First-principles data

Task: estimate the r²SCAN+U+rVV10 result for Mn2NCl in No. 33.
Answer: magnetic moment 0.0 μB per atom